atomic C adsorbed on Mo(111) by optB88-vdW//rev-vdW-DF2 (remark: the same calculation in rev-vdW-DF2 missed its lab check) -> ΔEf [CH4(g)/H2(g) reference] 1.20 eV
adsorbed CH3CH on β-phase Mo2N(001) with a mixed Mo–N termination by optB88-vdW//rev-vdW-DF2 (remark: the same calculation in rev-vdW-DF2 missed its lab check) -> ΔEf [CH4(g)/H2(g) reference] 1.16 eV
surface-bound Ta(CH3O)4 on aluminum-terminated Al3Ta(110) by RPBE//rev-vdW-DF2 (remark: the same calculation in rev-vdW-DF2 missed its lab check) -> formation energy relative to Ta(s), CH4(g), H2O(g) and H2(g) 1.62 eV
self-trapped hole center in a-InGaZnO4 (peroxide configuration, q = +2), on atoms within a few Å of an O site at the top of the valence band, originally bonded to Zn at 1.95 Å, Ga at 1.95 Å, Zn at 2.00 Å, In at 2.17 Å, Fermi level at the conduction band minimum, against the perfect film by hybrid DFT (HSE06) (remark: a learned potential made the glass; not checked against measurements, and a related check on crystals missed; one site in one model) -> formation energy at charge +2 3.70 eV